Computed values

Zr2FePdSb2 [I-42d] was studied in r2SCAN, where its mean on-site interatomic force constant (IFC) for Zr equals 178 N/m, its mean on-site interatomic force constant (IFC) for Fe equals 167 N/m, its mean on-site interatomic force constant (IFC) for Pd equals 161 N/m and its mean on-site interatomic force constant (IFC) for Sb equals 177 N/m.
Within r2SCAN, MgPtF6 [R-3] is found to have a √⟨u²⟩ per Cartesian component for Mg at 298 K of 0.090 Å, a √⟨u²⟩ per Cartesian component for Pt at 298 K of 0.077 Å and a √⟨u²⟩ per Cartesian component for F at 298 K of 0.111 Å.
Within r²SCAN+U and HSE06, V2HfO6 [Cm, monoclinic] (remark: signs depend on the cell's orientation) is found to have a piezoelectric stress coefficient e11 of -0.24 C/m2, a piezoelectric stress coefficient e12 of 0.42 C/m2, a piezoelectric stress coefficient e13 of -0.02 C/m2, a piezoelectric stress coefficient e15 of 0.69 C/m2, a piezoelectric stress coefficient e24 of 1.19 C/m2 and a piezoelectric stress coefficient e26 of 0.48 C/m2.
Cu3PSe3S [Cm] was studied in r2SCAN, where its maximum longitudinal piezoelectric coefficient e33* equals 0.11 C/m2, its largest longitudinal piezoelectric modulus d equals 1.5 pC/N, its maximum shear piezoelectric charge constant equals 2.9 pC/N, its magnitude of the hydrostatic piezoelectric coefficient dh equals 0.6 pC/N, its piezoelectric voltage constant g33 maximized over crystal orientation equals 11.5 mV m/N and its highest electromechanical coupling constant K² (thickness mode) equals 0.1 %.
GaPSe2S2 [P222] was studied in r²SCAN and r²SCAN+rVV10, where its highest linear electro-optical (Pockels) coefficient equals 1.88 pm/V, its largest EO figure of merit n³r equals 18.5 pm/V and its maximum n³r/ε with ε along the applied field equals 2.74 pm/V.
Within HSE06, MnY4Se7 [Cm, monoclinic] is found to have an ε_inf of 7.32, a refractive index (RI) of 2.71, a Δn of 0.077, an electronic zero-frequency reflectivity R(0) of 0.212 and a clamped-ion polarisability of 48.1 Å³ per formula unit.
Within r²SCAN+rVV10, CuCrP2S6 (CCPS) [P2_1/c, monoclinic] (for T = 600 K) is found to have a phonon frequency below which 50% of the heat is carried for a grain size of 100 nm of 62 cm-1 and a phonon frequency below which 90% of the heat is carried for a grain size of 100 nm of 125 cm-1.
Cd3MgSe4 [P-43m, cubic] was studied in r²SCAN and r²SCAN+rVV10 (remark: signs depend on the cell's orientation), where its electronic part of the linear electro-optic coefficient r41 equals -2.37 pm/V.
Within PBEsol+SOC, GaAuV4C2 [P-6m2, hexagonal] is found to have a highest phonon energy ħω_max of 92 meV.
Free carriers (electrons) in ZrOF2 (zirconyl fluoride) [Pca2_1, orthorhombic] was studied in HSE06+SOC, where its highest power factor normalised by the relaxation time at 300 K equals 22 ×10¹⁰ W/(m K² s), its highest power factor normalised by the relaxation time at 600 K equals 31 ×10¹⁰ W/(m K² s) and its highest power factor normalised by the relaxation time at 900 K equals 33 ×10¹⁰ W/(m K² s).
Holes in barium tetragermanate-type BaSi4O9 [P321, trigonal] was studied in HSE06+SOC, where its Seebeck coefficient S at T = 900 K and doping concentration 1e+18 cm⁻³ equals 771 uV/K, its Seebeck coefficient S at T = 900 K and doping concentration 1e+19 cm⁻³ equals 572 uV/K, its Seebeck coefficient S at T = 900 K and doping concentration 1e+20 cm⁻³ equals 374 uV/K and its Seebeck coefficient S at T = 900 K and doping concentration 1e+21 cm⁻³ equals 179 uV/K.
β-ZnCePO (for T = 600 K) was studied in r2SCAN, where its frequency at 50% cumulative lattice thermal conductivity equals 48 cm-1 and its frequency at 90% cumulative lattice thermal conductivity equals 114 cm-1.